Computed values

hexagonal Sb<sub>2</sub>Te, +2% isotropic strain within the (0001) plane; r2SCAN+D3(BJ); electronic DOS in a window of about ±0.2 eV centered on the Fermi energy: 0.061 states/eV per atom; ΔE vs. the undeformed cell: 5.926 meV/atom; avg. in-plane stress (+ = tension): 1.508 GPa
RbFeSe2 [C2/c]; GAM; maximum local spin moment: 3.310 μ_B; vs experiment: ordered moment 2.66 μB (for Fe, moment perpendicular to chain)
rhombohedral cesium silver rhodium fluoride (CsAg<sub>2</sub>RhF<sub>6</sub>) [R-3, rhombohedral], +1.6% uniaxial strain parallel to [11-20]; HSE06; theoretical minimum vertical band gap: 4.049 eV
rhombohedral In<sub>3</sub>GaS<sub>3</sub>Se<sub>3</sub> [R3, rhombohedral], -3% biaxial (0001) strain at constant perpendicular cell length; r²SCAN; ΔE vs. the undeformed cell: 26.31 meV/atom; avg. in-plane stress (+ = tension): -6.556 GPa
SnGe7 [I-42m]; PBEsol; E<sub>f</sub>: 0.0 eV per atom
orthorhombic W-Ir-Ni compound W<sub>2</sub>IrNi [Pmm2, orthorhombic]; PBEsol; ρ(300 K): 15 micro-ohm cm
rhombohedral lead germanide (Pb<sub>3</sub>Ge<sub>5</sub>) [R3m, rhombohedral]; r²SCAN; theoretical band-gap energy: 0.0 eV
InTi2AlSb4 [R3m]; HISS; theoretical band-gap energy: 0.0 eV